Simulation summary

Calculations on Zn at the Σ3 (112)[1-10] symmetric tilt grain boundary in bcc Mo (most stable site, one solute atom per 0.73 nm²) with r2SCAN meta-GGA yield a shortest Zn-Mo distance from the solute of 2.69 Å, a Bader charge of the zinc solute of -0.20 e and an atomic volume of the Zn solute (Voronoi) of 15.9 Å3.